compound, symmetry, method, theoretical E_onset − Eg [eV], threshold energy for direct absorption of 10 per micrometer [eV], optical absorption coefficient for vertical transitions at a wavelength of 589 nm [per μm], ideal solar cell efficiency for a 0.5 μm thick absorber with direct absorption only [%]
YBi2O4Cl, "P4/mmm, tetragonal", r2SCAN shifted to the HSE06 gap, 0.53, 4.63, 0.00, 4.3